the study of doping limits (r2SCAN, against HSE06's band edges) run on Ca17PbO18 (P4/mmm) finished: lowest Fermi level attainable by p-type doping, referenced to the VBM = -0.57 eV, n-type pinning energy below the CBM = 2.15 eV
r2SCAN+rVV10 run on AsTe3 (P-1) finished: bulk modulus B = 19 GPa
r2SCAN meta-GGA run on Dy2NiSi6 (Cmce), H interstitial (H_i) (remark: 4f moments left out) finished: E_bind (single H interstitial) = -0.31 eV, effective volume of one added hydrogen atom = 0.8 Å³, change in total magnetization of the cell upon insertion of one H atom = 0.00 μ_B
r2SCAN+rVV10 run on La3CBi (P4/mbm), no spin finished: ρ = 7.53 g cm⁻³, atomisation energy per atom = 5.24 eV/atom, DOS(E_F) = 0.718 per eV per atom
r2SCAN meta-GGA run on Na8Mg2In4SnGeTeSe4S11 (P1) finished: E_form = -1.07 eV/atom
r2SCAN meta-GGA run on Sr2ZrSnSi2O10 (P-1) finished: shear modulus = 57 GPa, E = 147 GPa
r2SCAN meta-GGA run on ScInO3 (R3c) finished: shear modulus = 76 GPa, E = 200 GPa
DD-RSH-CAM with spin-orbit coupling run on TaBO4 (I41/a) finished: computed lowest direct band-to-band transition energy minus band gap in DD-RSH-CAM = 0.18 eV
r2SCAN meta-GGA run on RbKHf4Sb4ON (P4/mmm) finished: shear modulus = 28 GPa, E = 68 GPa
r2SCAN meta-GGA run on CaBePF (R-3m) finished: ρ = 2.73 g cm⁻³, energy relative to the most stable decomposition products = 31 meV atom⁻¹, atomisation energy per atom = 4.64 eV/atom
r2SCAN meta-GGA run on Nb3Ni2Si (Imma) finished: computed energy gap = 0.00 eV
r2SCAN meta-GGA run on Y5Bi2InS12 (C2/c), (11-1) surface finished: E_surf = 0.44 J/m²